First-principles data

[GGA-PBEsol] Co5NiGa6, (010) film, about 12 Å thick ({110} on the underlying cubic axes), with Ru for the outermost Co: electronic DOS in a window of about ±0.2 eV centered on the Fermi energy = 0.598 states/eV per atom
[GGA-PBEsol] Ti5Co4Cu (space group P4/mmm), (110) surface, 4.1 Å film: electronic DOS in a window of about ±0.2 eV centered on the Fermi energy = 0.896 states/eV per atom, maximum spin magnetic moment on a single atom = 0.000 μB
[HSE] orthorhombic Ta3MoSi2 (space group No. 42): electronic DOS in a window of about ±0.2 eV centered on the Fermi energy = 0.567 states/eV per atom
[WC] BaMgAu2Zn, (100) surface slab, t ≈ 9 Å, outermost Au atoms replaced with Ag: electronic DOS in a window of about ±0.2 eV centered on the Fermi energy = 0.524 states/eV per atom